Ba+Nb co-substituted HfO2 with the tetragonal P42/nmc structure (cation-site fractions: 6.25% Ba, 12.5% Nb), fully relaxed Hf26Nb4Ba2O64 supercell, one special quasi-random structure by r2SCAN+rVV10 (remark: the tetragonal cell is distorted, and is tetragonal only on average) → mean Bader net atomic charge on niobium 2.85 e, mean Bader net atomic charge on hafnium 2.73 e, mean Bader net atomic charge on barium 1.55 e, mean Bader net atomic charge on oxygen -1.34 e